Task: estimate the HSE06 on r²SCAN geometries result for an In atom (bonded to 5 O; 2.06 Å from the defect) at an O vacancy (charge +2; the missing O was bonded to 1 In and 2 Ga; nearest metals Ga at 1.7 Å, Ga at 1.8 Å, In at 2.1 Å, Ga at 2.9 Å and Ga at 3.2 Å) in amorphous In-Ga oxide (In:Ga = 1:1) (remark: such values missed their lab check, which had only other elements; a learned potential made the glass; includes a lasting rearrangement of the glass).
Answer: C_Q(¹¹⁵In) -324 MHz